According to PBEsol, Eu2MgH6 (P-3m1) (valence: 2) has a constrained-occupation U_4f of 5.80 eV.